{"formula": "Nb2Co2InSb", "sg": "I-42d, No. 122", "xc": "r²SCAN", "mean phonon frequency (Nb) [cm-1]": 186, "mean phonon frequency (Co) [cm-1]": 233, "mean phonon frequency (In) [cm-1]": 156, "mean phonon frequency (Sb) [cm-1]": 166}
{"formula": "Cu3Au-type PdCu3", "xc": "r²SCAN", "remark": "without LO-TO splitting", "highest zone-center phonon frequency [cm⁻¹]": 243}
{"formula": "AlV2O4", "sg": "I41/amd, No. 141", "xc": "r2SCAN+U", "remark": "has imaginary modes; may be too low, without LO-TO splitting", "highest phonon frequency [cm-1]": 772}
{"formula": "AgMg2GaS4", "sg": "I-42m, No. 121", "xc": "r²SCAN", "remark": "signs depend on the cell's orientation", "electrons' part of the Pockels coefficient (r63) [pm/V]": 0.64, "electrons' part of the Pockels coefficient (r41) [pm/V]": 0.68}